* NaAsP₂O₈ (C2/m): r2SCAN electron density of states mass 3.2 m_e, effective density of conduction states at 300 K 1.5e+20 per cm³, distance to the next conduction band 3.96 eV, hole mass 1.9 m_e, hole density of states mass 2.6 m_e, effective density of valence states at 300 K 1.1e+20 per cm³
* BaLaNiTe3 (Cmcm): r²SCAN+rVV10 electron density of states mass 1.8 m_e, effective density of conduction states at 300 K 6.1e+19 per cm³, distance to the next conduction band of its spin 0.01 eV, hole mass 0.80 m_e, hole density of states mass 0.96 m_e, effective density of valence states at 300 K 2.4e+19 per cm³
* InGa₂Sb₃ (Cc): r²SCAN+rVV10 electron density of states mass 0.023 m_e, effective density of conduction states at 300 K 8.6e+16 per cm³, distance to the next conduction band 0.30 eV, hole mass 0.31 m_e, hole density of states mass 0.79 m_e, effective density of valence states at 300 K 1.8e+19 per cm³
* Cs₂SrCeSe₄ (P2/m): r²SCAN+rVV10 electron density of states mass 25 m_e, effective density of conduction states at 300 K 3.1e+21 per cm³, distance to the next conduction band 0.00 eV, hole mass 0.99 m_e, hole density of states mass 0.93 m_e, effective density of valence states at 300 K 2.3e+19 per cm³
* RbKSn₂Br₆ (R3): r²SCAN+rVV10 electron density of states mass 2.7 m_e, effective density of conduction states at 300 K 1.1e+20 per cm³, distance to the next conduction band 0.00 eV, hole mass 0.57 m_e, hole density of states mass 0.55 m_e, effective density of valence states at 300 K 1e+19 per cm³
* Ba₂BiAlTe₅ (Cmc2₁): r²SCAN+rVV10 electron density of states mass 0.44 m_e, effective density of conduction states at 300 K 7.3e+18 per cm³, distance to the next conduction band 0.18 eV, hole mass 0.96 m_e, hole density of states mass 1.8 m_e, effective density of valence states at 300 K 6e+19 per cm³
* FrTl₅Cl₆ (C2/m): r²SCAN+rVV10 electron density of states mass 0.67 m_e, effective density of conduction states at 300 K 1.4e+19 per cm³, distance to the next conduction band 0.48 eV, hole mass 1.1 m_e, hole density of states mass 1.3 m_e, effective density of valence states at 300 K 3.8e+19 per cm³
* Ca₂CrTiO₆ (P2₁/c): r²SCAN+U electron density of states mass 9.4 m_e, effective density of conduction states at 300 K 7.2e+20 per cm³, distance to the next conduction band of its spin 0.00 eV, distance to the conduction bottom of the other spin 1.16 eV, hole mass 4.7 m_e, hole density of states mass 6.8 m_e
* ZnSn(SO₄)₃ (R3c): r2SCAN electron density of states mass 0.54 m_e, effective density of conduction states at 300 K 9.9e+18 per cm³, distance to the next conduction band 2.25 eV, hole mass 7.5 m_e, hole density of states mass 5.6 m_e, effective density of valence states at 300 K 3.3e+20 per cm³
* K₃Ca(CO₃)(PO₄) (P2₁/m): r2SCAN electron density of states mass 0.63 m_e, effective density of conduction states at 300 K 1.2e+19 per cm³, distance to the next conduction band 1.22 eV, hole mass 22 m_e, hole density of states mass 23 m_e, effective density of valence states at 300 K 2.7e+21 per cm³
* SrOsF₆ (P1̄): r2SCAN electron density of states mass 24 m_e, effective density of conduction states at 300 K 2.9e+21 per cm³, distance to the next conduction band of its spin 0.06 eV, hole density of states mass 35 m_e, effective density of valence states at 300 K 5.2e+21 per cm³, distance to the next valence band of its spin 0.62 eV
* Cs₂NbF₇ (C2/c): r2SCAN electron density of states mass 19 m_e, effective density of conduction states at 300 K 2e+21 per cm³, distance to the next conduction band 0.00 eV, hole mass 28 m_e, hole density of states mass 18 m_e, effective density of valence states at 300 K 1.9e+21 per cm³
* AgAsTeO₆ (P3̄1c): r2SCAN electron density of states mass 0.36 m_e, effective density of conduction states at 300 K 5.5e+18 per cm³, distance to the next conduction band 0.85 eV, hole mass 1.7 m_e, hole density of states mass 9.4 m_e, effective density of valence states at 300 K 7.3e+20 per cm³
* Cs₄La₃USe₈ (R3̄m): r²SCAN+rVV10 electron density of states mass 1.1 m_e, effective density of conduction states at 300 K 2.8e+19 per cm³, distance to the next conduction band of its spin 0.00 eV, hole density of states mass 16 m_e, effective density of valence states at 300 K 1.7e+21 per cm³, distance to the next valence band of its spin 0.00 eV
* C₁₈H₂₂N₄O₄ (P1̄): r²SCAN+rVV10 electron density of states mass 4.6 m_e, effective density of conduction states at 300 K 2.5e+20 per cm³, distance to the next conduction band 2.14 eV, hole density of states mass 23 m_e, effective density of valence states at 300 K 2.8e+21 per cm³, distance to the next valence band 0.00 eV
* NaCa₂ScCl₈ (P2/m): r²SCAN+rVV10 electron density of states mass 16 m_e, effective density of conduction states at 300 K 1.6e+21 per cm³, distance to the next conduction band 0.00 eV, hole mass 8.5 m_e, hole density of states mass 11 m_e, effective density of valence states at 300 K 8.9e+20 per cm³
* Cs₂NaWCl₆ (Fm3̄m): r²SCAN+U+rVV10 electron density of states mass 0.87 m_e, effective density of conduction states at 300 K 2.1e+19 per cm³, distance to the next conduction band of its spin 0.24 eV, hole mass 2.4 m_e, hole density of states mass 3.3 m_e, effective density of valence states at 300 K 1.5e+20 per cm³
* Tl₄O₃ (P2₁/m): r²SCAN+rVV10 electron density of states mass 0.45 m_e, effective density of conduction states at 300 K 7.6e+18 per cm³, distance to the next conduction band 1.03 eV, hole mass 0.78 m_e, hole density of states mass 1.2 m_e, effective density of valence states at 300 K 3.1e+19 per cm³
* AcRhTeO₆ (P312): r2SCAN electron density of states mass 3.2 m_e, effective density of conduction states at 300 K 1.4e+20 per cm³, distance to the next conduction band 0.38 eV, hole mass 7.2 m_e, hole density of states mass 13 m_e, effective density of valence states at 300 K 1.2e+21 per cm³
* NaLi₃TiS₄ (P4̄3m): r2SCAN electron density of states mass 8.0 m_e, effective density of conduction states at 300 K 5.6e+20 per cm³, distance to the next conduction band 0.00 eV, hole mass 1.9 m_e, hole density of states mass 4.8 m_e, effective density of valence states at 300 K 2.7e+20 per cm³
* Pb₂TiGeO₆ (P4mm): r2SCAN electron density of states mass 1.4 m_e, effective density of conduction states at 300 K 4e+19 per cm³, distance to the next conduction band 0.48 eV, hole mass 0.63 m_e, hole density of states mass 1.1 m_e, effective density of valence states at 300 K 3e+19 per cm³
* K₂SrCeSe₄ (P2/m): r²SCAN+rVV10 electron density of states mass 29 m_e, effective density of conduction states at 300 K 4e+21 per cm³, distance to the next conduction band 0.00 eV, hole mass 1.3 m_e, hole density of states mass 1.6 m_e, effective density of valence states at 300 K 5e+19 per cm³
* Fe13Ti7O30 (P1): r²SCAN+U electron density of states mass 4.4 m_e, effective density of conduction states at 300 K 2.3e+20 per cm³, distance to the next conduction band of its spin 0.07 eV, distance to the conduction bottom of the other spin 0.19 eV, hole mass 44 m_e, hole density of states mass 13 m_e
* SrHgZn2F8 (I-4): r2SCAN electron density of states mass 0.55 m_e, effective density of conduction states at 300 K 1e+19 per cm³, distance to the next conduction band 4.24 eV, hole mass 4.9 m_e, hole density of states mass 9.9 m_e, effective density of valence states at 300 K 7.9e+20 per cm³